Computed values

PBE0 run on InAlP2O8 [C2/m] finished: volume per atom = 10.9 Å^3/atom